DFT results

Formula; Symmetry; System; Theory; Result
Y2Pt6Ga; C2/m; -; DFT-r2SCAN; "shear modulus μ 54.6 GPa; E-modulus 148 GPa; Poisson's ratio ν 0.35; crystal density 14.5 g/cm³; incompressibility K 168 GPa; Ranganathan–Ostoja-Starzewski anisotropy index 0.98"
Ba₂ThPuO₆; C2/m, No. 12; -; r²SCAN+U; "abs(m_spin) on Pu (SOC) 3.40 Bohr magnetons; net spin moment with SOC 3.84 μB per formula unit"
RePO5; C2/c; -; DFT-r2SCAN; "⟨q_Bader⟩(Re) 2.70 e; ⟨q_Bader⟩(P) 3.91 e; ⟨q_Bader⟩(O) -1.32 e"
Ta5GaB2; I4/mcm; -; DFT-r2SCAN; "magnitude of e²qQ/h at the B site 0.708 MHz; position of the highest-frequency peak in the boron NQR spectrum 0.355 MHz"
CoAl2; P4/mmm; -; DFT-r2SCAN; "shear modulus μ 82.0 GPa; E-modulus 204 GPa; Poisson's ratio ν 0.25; crystal density 4.27 g/cm³; incompressibility K 133 GPa; Ranganathan–Ostoja-Starzewski anisotropy index 0.94"
ErPdAs; Pnma, No. 62; -; DFT-r2SCAN; density of states at the Fermi energy 0.015 per eV per atom
La6CoCu2; P21/c; -; DFT-r2SCAN; "number of 3d electrons per copper atom in filled states 9.6; occupied Cu 3d band centre relative to E_F -3.26 eV"
Na₂RuNbO₆; P2₁/c, No. 14; -; DFT-r2SCAN; "magnitude of e²qQ/h at the Ru site 4.28 MHz; position of the highest-frequency peak in the ruthenium NQR spectrum 1.20 MHz; EFG V_zz (Nb) -0.68 ×10²¹ V/m²; asymmetry parameter of the electric field gradient at Nb 0.78; magnitude of e²qQ/h at the Nb site 5.23 MHz; position of the highest-frequency peak in the niobium NQR spectrum 0.826 MHz"
LiAgCu₂Cl₄; I4̄2m, No. 121; -; DFT-r2SCAN; atomic volume 21.1 Å³/atom
YbPtP; P6̄m2, No. 187; -; DFT-r2SCAN; abs(m_spin) on Yb (SOC) 0.12 Bohr magnetons
L12 YbAl₃; -; -; DFT-r2SCAN; closest Yb–Al contact distance 2.97 angstrom
MoNi₆Rh; Fmmm, No. 69; -; DFT-r2SCAN; ρλ product along the least favorable axis 15.6 ×10⁻¹⁶ Ω m²
CaIrInSn; Cmc2₁, No. 36; tin-119 Mössbauer spectra; DFT-r2SCAN; "chemical isomer shift of tin relative to SnO₂ or CaSnO₃ 1.72 mm/s; Sn quadrupole splitting -1.11 mm/s; EFG V_zz (Sn) 13.4 ×10²¹ V/m²; asymmetry parameter of the electric field gradient at Sn 0.10"
La₂Rh₃PdAs₄; P4̄m2, No. 115; -; DFT-r2SCAN; "magnetisation μ_0M 0.013 T; spin polarization at E_F -3 %"
Cu₇Zn₃; C2/m, No. 12; -; DFT-r2SCAN; "⟨q_Bader⟩(Cu) -0.09 e; ⟨q_Bader⟩(Zn) 0.21 e"
Ca2Mg(NO3)6·12H2O; R-3; -; DFT-HSE06; "theoretical minimum direct energy gap 5.83 eV; theoretical E_gap with SO coupling 5.83 eV"
La₂FeC₄; Ibam, No. 72; -; DFT-r2SCAN; "mean atoms-in-molecules (AIM) basin volume for La 20.6 Å³; mean atoms-in-molecules (AIM) basin volume for Fe 12.2 Å³; mean atoms-in-molecules (AIM) basin volume for C 13.4 Å³"
WBe₁₂; I4/mmm, No. 139; -; DFT-r2SCAN; "interband imaginary permittivity ε″ at 0.5 eV 49; interband imaginary permittivity ε″ at 0.75 eV 55; interband imaginary permittivity ε″ at 1 eV 38; interband imaginary permittivity ε″ at 1.25 eV 32; interband imaginary permittivity ε″ at 1.5 eV 30; interband imaginary permittivity ε″ at 2 eV 14"
Sr₂SnS₃; Immm, No. 71; -; r²SCAN+rVV10; "hole effective mass along the b axis 0.14 m_0; c-axis hole mass m_h,c 4.3 m_0; hole effective mass along the a axis 5.5 m_0"
C10H6F3LiN6; P-1; -; r²SCAN+rVV10; "EFG V_zz (Li) -0.08 ×10²¹ V/m²; asymmetry parameter of the electric field gradient at Li 0.69; magnitude of e²qQ/h at the Li site 0.077 MHz; position of the highest-frequency peak in the lithium NQR spectrum 0.041 MHz"
V₃W₃Al; P1̄, No. 2; -; DFT-r2SCAN; "DOS at the Fermi level (SOC included) 0.84 per eV per atom; cohesive energy E_c including the spin-orbit interaction 5.81 eV atom⁻¹"
LaZn₂GaGe; Imm2, No. 44; -; DFT-r2SCAN; atomic volume 19.6 Å³/atom
Ba₃AuP; P2₁/m, No. 11; -; r²SCAN+rVV10; E_f -0.84 eV atom⁻¹
Sr₂RuPdN; P4/mmm, No. 123; -; DFT-r2SCAN; density of states at the Fermi energy 0.58 per eV per atom
CrRh₂O₆; P4₂/mnm, No. 136; -; DFT-r2SCAN; "CIE 1976 lightness 57; a* -1; CIELAB yellow-blue coordinate b* -11; C*_ab 11"
YSc₂O₄; Cmcm, No. 63; -; DFT-r2SCAN; "⟨q_Bader⟩(Y) 2.08 e; ⟨q_Bader⟩(Sc) 1.89 e; ⟨q_Bader⟩(O) -1.47 e"
YAl₆Si₁₈O₂N₃₀; P1, No. 1; -; r²SCAN shifted to the HSE06 gap; "n_∞ 2.21; high-frequency dielectric constant 4.88; static electronic birefringence 0.566; birefringence (λ = 589 nm) 1.039; optical absorption edge at 1 μm⁻¹ (direct transitions only) 1.12 eV; theoretical absorption edge offset above E_g 0.01 eV"
K4CoIr3S8; R-3m; -; DFT-r2SCAN; energy offset between the first and second valence bands 0.15 eV
KGaPaBr6; P-31c; -; r²SCAN+rVV10; theoretical VBM–CBM gap 1.29 eV
Rb₄Y₃PaS₈; R3̄m, No. 166; -; r²SCAN+rVV10; "abs(m_spin) on Pa (SOC) 0.99 Bohr magnetons; net spin moment with SOC 1.53 μB per formula unit"
CaAg3Sn3; R-3; -; DFT-r2SCAN; "CIE 1976 lightness 84; a* 1; CIELAB yellow-blue coordinate b* 0.00; C*_ab 1"
MgNi2Si; P63/mmc; -; DFT-r2SCAN; "CIE 1976 lightness 81; a* -4; CIELAB yellow-blue coordinate b* 15; C*_ab 15"